Computed values

Crystal, Symmetry, System, Functional, Remark, Result
ScTiCu4Al2, P4/mmm, "neutral Sc_Cu defect, supercell of 32 atoms", r2SCAN meta-GGA, -, density of states within about 0.4 eV of the Fermi level 0.410 states/eV per atom
(001) NiCu surface, I4_1/amd, 5.2 Å thin film, PBEsol+DMFT, -, theoretical band gap 0.0 eV
Rh2NiIn3, P-3m1, -, OFR2, doubtful: it includes the strain energy of another functional's geometry, formation energy -0.3 eV/atom
NiCu6Zn, P4/mmm, "Pt_Cu defect (site 1 of 2), substitution level 1/24", BLYP, -, density of states within about 0.4 eV of the Fermi level 0.371 states/eV per atom
Sr2PbGe2, Cmmm, "neutral O_i defect, pure-element reservoirs, 30-atom supercell", MACE-MPA-0 (machine-learned potential), -, formation energy -3.4 eV
(110) Mn4Co3Ni surface, P4/mmm, 6.0 Å thin film, DFT (PBEsol), -, density of states within about 0.2 eV of the Fermi level 1.143 states/eV per atom; spin polarisation near the Fermi level 25.44 %; largest spin moment on one atom 3.456 μB
(010) MgCdS2 surface, Pna2_1, 12.2 Å thin film, TPSS, -, ionization potential 6.4 eV
IrCoNiAl3, Amm2, "neutral V_Co defect, supercell of 24 atoms", r²SCAN+rVV10, -, density of states within about 0.4 eV of the Fermi level 0.304 states/eV per atom; spin polarisation near the Fermi level 17.82 %; net spin moment of the cell 2.579 μB; largest spin moment on one atom 1.002 μB
(110) Pt4Ni surface, I4/m, 8.6 Å thin film, PBEsol+DMFT, -, theoretical band gap 0.0 eV
(001) MnFe3Ni2 surface, C2/m, 10.4 Å thin film, r2SCAN meta-GGA, -, density of states within about 0.2 eV of the Fermi level 0.753 states/eV per atom; spin polarisation near the Fermi level -53.63 %; largest spin moment on one atom 3.845 μB
CuAl3P2Se2, P-4m2, "S_P defect, substitution level 1/8", RS-DDH, "doubtful: a missing or small moment may come from starting with too little spin, or none", net spin moment of the cell 0.000 μB; largest spin moment on one atom 0.000 μB
Fr2PdF4, P4/mmm, "Al_Pd defect, substitution level 1/4", BEEF-vdW, -, theoretical gap between filled and empty levels 0.000 eV